First-principles data

At the GW (G₀W₀@r2SCAN) level, LaAl(BO3)2 (space group R-3) shows a calculated bandgap of 8.27 eV.

According to r2SCAN+rVV10, KMg4As3 (space group R-3m) has a calculated bandgap of 1.35 eV.

At the r2SCAN level, Y3Mg3IrCuGa (space group P-6) shows an Y 4d partial density of states at the Fermi level per eV per Y atom of 1.23, an Ir 5d partial density of states at the Fermi level per eV per Ir atom of 0.27, a Cu 3d partial density of states at the Fermi level per eV per Cu atom of 0.078, a Ga 4s partial density of states at the Fermi level per eV per Ga atom of 0.026 and a Ga 4p partial density of states at the Fermi level per eV per Ga atom of 0.58.

According to r2SCAN, CuNb2Te4 (space group Pm) has an absorption cross section per unit volume of a small sphere in water from 400 to 700 nm of 9.9 μm²/μm³ and an absorption cross section per unit volume of a small sphere in water from 700 to 1350 nm of 6.9 μm²/μm³.

According to r2SCAN, CuHfNS (space group R-3m) has a calculated bandgap of 1.12 eV.

At the r2SCAN+U level, ZnMn2GeO6 (space group R3) shows a T_Curie of 88 K, a molecular-field ordering temperature of 144 K, a paramagnetic Curie temperature θ_p of 127 K, a magnon band width of 40 meV, a spin-wave stiffness of 32 meV Å² and an exchange stiffness constant A_ex of 1.0 pJ/m.

According to r2SCAN, PdZn4 (space group Cmmm) has an imaginary part of the interband dielectric function at 0.5 eV of 52, an imaginary part of the interband dielectric function at 0.75 eV of 35, an imaginary part of the interband dielectric function at 1 eV of 22, an imaginary part of the interband dielectric function at 1.25 eV of 24, an imaginary part of the interband dielectric function at 1.5 eV of 25 and an imaginary part of the interband dielectric function at 2 eV of 22.

According to r2SCAN, Y6AgSe5 (space group C2/m) has an average volume per atom of 24.4 Å^3/atom.

At the r2SCAN level, Sr2BiPuO6 (space group C2/m) shows an electron DOS effective mass of 31 m0, a conduction-band effective DOS at 300 K of 4.2e+21 cm⁻³, an energy offset of the next same-spin conduction band of 0.40 eV, an effective hole mass of 7.0 m0, a hole density-of-states effective mass of 7.5 m0 and an effective density of states for holes at T = 300 K of 5.1e+20 cm⁻³.

At the r2SCAN level, Mg4Pd2GeSi (space group P-6m2) shows an imaginary part of the interband dielectric function at 3 eV of 13 and an imaginary part of the interband dielectric function at 5 eV of 6.0.

According to r2SCAN+U, NaPu2F9 (space group Cc) has a magnetization of 0.57 T.

According to r2SCAN+U, Rb2U(PO4)2 (space group P-3) has a distance to the convex hull of 0.0 meV/atom and a crystallographic density D_x of 4.14 g cm⁻³.

According to r2SCAN, HfZr3Sb2P2 (space group P3m1) has a calculated energy gap including spin-orbit interaction of 0.00 eV.

At the r2SCAN+rVV10 level, C12H16N6O20Zn (space group P-1) shows a formation enthalpy of -0.51 eV per atom.

At the r2SCAN level, HfFe5B2 (space group Immm) shows a Hf magnetic moment of -0.19 μ_B and a B magnetic moment of -0.18 μ_B.

At the r2SCAN level, the Mössbauer signal from 121Sb nuclei in half-Heusler TbPtSb shows a chemical isomer shift of antimony with respect to InSb of 1.44 mm/s and an eQV_zz(Sb) of 0.00 mm/s.